{"formula": "hexagonal GaIr₃Y₂", "sg": "P6₃/mmc", "xc": "PBEsol", "electronic DOS in a window of about ±0.4 eV centered on the Fermi energy [states/eV per atom]": 0.635, "GH [GPa]": 73.90, "modulus of elasticity (Hill average) [GPa]": 195.0, "C11 [GPa]": 316.5, "C12 [GPa]": 114.1, "C13 [GPa]": 117.0}